Computed values

Within RPBE, Ru at the Σ13 (510)[001] symmetric tilt grain boundary in bcc Mo (one solute atom per 0.76 nm²) (remark: only its sign in r2SCAN was checked against measurements) is found to have a Rice-Wang change in the work of separation per solute atom (negative if embrittling) (solute left where the cleavage finds it) of -0.26 eV.
Within r2SCAN, tantalum at the Σ5 (210)[001] symmetric tilt grain boundary in fcc copper (one solute atom per 0.86 nm²) (remark: only its sign was checked against measurements) is found to have a Rice-Wang change in the work of separation per solute atom (negative if embrittling) (solute left where the cleavage finds it) of 1.65 eV and a change in the work of separation per area (solute left where the cleavage finds it) of 0.31 J/m².
hcp Ru Σ7 (21-30)[0001] symmetrical tilt grain boundary with Mn impurity (one solute atom per 0.61 nm²) was studied in RPBE (remark: only its sign in r2SCAN was checked against measurements; the host has moments that may be an artifact), where its Rice-Wang change in the work of separation per solute atom (negative if embrittling) (solute left where the cleavage finds it) equals -0.23 eV.